IrNi2Sb6 (P-31m) | r2SCAN | DOS near EF (about ±0.4 eV) 0.297 states/eV per atom
BaScAuS3 (barium scandium gold sulfide) (Cmcm, orthorhombic), (110) slab, 3.8 Å slab | HSE06 | ionization potential (IP) 5.50 eV
Rb3Li2I5 (rubidium lithium iodide) (Immm, orthorhombic), (010) slab, 6.1 Å slab | r2SCAN | theoretical band-gap energy 4.26 eV
Ti2NbMo3 (Amm2), (010) surface, 8.7 Å film | HSE06 (remark: doubtful: it includes the strain energy of another functional's geometry) | surface energy γ 2.62 J/m2